formula & space group & system & theory & remark & result \\
\hline
SrPt$_{2}$GaGe & P4/nmm, #129 & (100) slab, film 8.6 angstroms in thickness & TM & - & work function 3.6 eV \\
CrB-type YGe & Cmcm & - & optB88-vdW & - & density of states N(E) averaged over approximately E$_{F}$ ± 0.2 eV 0.507 states/eV per atom; avg. Fermi velocity v$_{F}$ 4.633 10⁵ m/s \\
YAgS$_{2}$ & - & (001) surface slab, approximately 12 Å thick, indexed in the ordered unit cell, with O on the outermost S sites & HISS & - & calculated bandgap energy 2.1 eV \\
Ni$_{3}$CuSn$_{3}$ & Cm, #8 & (010) slab, film 4.0 angstroms in thickness & r2SCAN+rVV10 & - & calculated bandgap energy 0.0 eV \\
γ-brass Ag$_{9}$In$_{4}$ & - & neutral silver-on-indium antisite defect (9-fold site), 52-atom supercell & r2SCAN+D4 & - & density of states N(E) averaged over approximately E$_{F}$ ± 0.4 eV 0.200 states/eV per atom \\
ordered Sb$_{2}$S$_{1.5}$Se$_{1.5}$ & Pmc2$_{1}$, #26 & atomically thin sheet, layer number N = 1 & LDA & doubtful & electron affinity (EA) 4.7 eV \\
Pb$_{2}$CdSeTe$_{2}$ & P3m1, #156 & (11$\bar{2}$0) slab, film 8.7 angstroms in thickness & WC & - & electron affinity (EA) 3.9 eV \\
KTl$_{2}$AgH$_{4}$ & Imm2, #44 & - & PBEsol & doubtful: the gap is so narrow that the bands may be inverted & hole effective mass (harmonic mean over directions) 0.395 m0 \\
Rb2PdPtO4 & Pm & neutral Pt vacancy, 32-atom cell & AM05 & doubtful: the average over energy may be far from the value at the Fermi level itself, and can even change the other way & density of states N(E) averaged over approximately E$_{F}$ ± 0.4 eV 0.764 states/eV per atom \\
Rb$_{2}$CdNiF$_{6}$ & Fm$\bar{3}$m, #225 & - & r2SCAN & not the ground state & Voigt–Reuss–Hill shear modulus 35.01 GPa; Young's modulus (Voigt–Reuss–Hill average) 91.09 GPa; second-order elastic constant C$_{11}$ 140.4 GPa; second-order elastic constant C$_{12}$ 44.05 GPa; second-order elastic constant C$_{44}$ 28.22 GPa; max. atomic spin moment m$_{s}$ 1.755 μ_B \\
Co4Ga3Ge & P4/mmm & Fe substituting for Co (8-fold site), 1 in 16 & PBEsol & - & density of states N(E) averaged over approximately E$_{F}$ ± 0.4 eV 0.578 states/eV per atom; cell spin magnetic moment 5.057 μ_B; max. atomic spin moment m$_{s}$ 0.591 μ_B \\
In$_{5}$P$_{3}$AsSb & Cm, #8 & neutral phosphorus-site vacancy (site 3 of 3), 30 atoms per supercell, pure elements as reference & SCAN+rVV10 & doubtful: it includes the strain energy of another functional's geometry & defect formation enthalpy ΔH$_{f}$ 2.7 eV \\